At the DFT-HSE06 level, interstitial oxygen near the interface of amorphous Al2O3 on (-201) β-Ga2O3 (0.7 Å into the β-Ga2O3 from interface 1, bonded to 3 Ga at charge +1, bonded to 3 Ga at charge -2) (remark: one site in one model; a metastable level; not converged with the cell's size; its depth differs with its charge; this method missed its lab check; includes rebonding) shows a vertical level above valence band of β-Ga2O3 (charge -1 to -2) of 5.13 eV, an ionic relaxation energy in charge state -2 after a vertical transition from charge state -1 of 2.38 eV, a vertical level above valence band of β-Ga2O3 (charge -2 to -1) of 0.98 eV, an ionic relaxation energy in charge state -1 after a vertical transition from charge state -2 of 1.77 eV and a ΔQ (-1/-2) of 4.8 amu^½ Å.